Task: estimate the HSE06 hybrid DFT result for monoclinic Au5Cr (Pm, monoclinic).
Answer: average volume per atom 17.4 Å^3/atom

Task: estimate the GGA-PBEsol result for tetragonal GaFe5Si2 (I4/mmm, tetragonal) (lattice parameters set to Fe5GaGe2 values).
Answer: D(E) averaged from about 0.2 eV below to about 0.2 eV above EF 0.538 states/eV per atom, spin polarization ratio near the Fermi energy 27.05 %, largest local magnetic moment (spin contribution) 2.388 Bohr magnetons, magnetocrystalline anisotropy energy E_MCA (positive favors an easy axis) -0.008 meV per atom, E_MCA/V (easy axis positive) -0.115 MJ/m³ and orbital contribution to the magnetic moment of the most magnetic element 0.008 Bohr magnetons

Task: estimate the GGA-PBEsol result for monoclinic ordered Sn0.2Ge0.8Te (Cm, monoclinic) (uniaxial strain ε = +1% along [100]).
Answer: lattice constant a 7.518 Å, unit-cell parameter b 4.209 Å, c-axis lattice parameter 17.39 Å, crystal density 6.370 g cm⁻³, average nearest-neighbour interatomic distance 2.852 Å and shortest bond length from Te to its first coordination sphere 2.823 Å

Task: estimate the rev-vdW-DF2 result for monoclinic ordered Al0.5In0.25Ga0.25Se0.5S0.5 (Cm, monoclinic) (Cm-type order, 0% pairs of dissimilar atoms) (remark: doubtful: it relaxed to a cell whose proportions differ from the given one's by over 8%).
Answer: calculated band gap Eg 1.63 eV

Q: What does r2SCAN meta-GGA give for Ti12FeCo3 (C2/m) (-3% biaxial strain in the (001) plane)?
A: The lattice constant a is 9.868 Å, the unit-cell parameter b is 8.569 Å, the c-axis lattice parameter is 5.512 Å, the crystal density is 5.837 g cm⁻³, the average nearest-neighbour interatomic distance is 2.483 Å and the shortest bond length from Fe to its first coordination sphere is 2.447 Å.

Q: What does RPA@r²SCAN give for rhombohedral MgGe2 (R-3m, rhombohedral) (remark: doubtful: it includes the strain energy of another functional's geometry)?
A: The ΔHf is -0.04 eV atom⁻¹.

Task: estimate the EV93 result for hexagonal GaNaAsH (P63mc, hexagonal).
Answer: hole effective mass (harmonic mean over directions) 0.234 m_e

Q: What does TM give for cubic GaZnIr2 (Fm-3m, cubic)?
A: The average volume per atom is 13.5 Å^3/atom.

Task: estimate the optB88-vdW result for trigonal SbS (P-3m1, trigonal) (lattice parameters set to BiS values).
Answer: D(E) averaged from about 0.4 eV below to about 0.4 eV above EF 0.137 states/eV per atom

Task: estimate the r2SCAN meta-GGA result for cubic GaMnPd2 (Fm-3m, cubic).
Answer: average volume per atom 14.6 Å^3/atom

Q: What does GGA-PBEsol give for tetragonal Ag2NaGeSi (I4mm, tetragonal)?
A: The crystal density is 5.811 g cm⁻³, the average nearest-neighbour interatomic distance is 2.608 Å, the lattice constant a is 4.364 Å, the c-axis lattice parameter is 10.19 Å and the mean distance d_avg of the 16 nearest atoms from the Na site is 3.328 Å.

Q: What does GGA-PBEsol give for cubic MoSnCu6S8 (F-43m, cubic) (shear strain of +1.8% between the [110] and [001] directions)?
A: The effective mass of electrons is 0.15 m_e.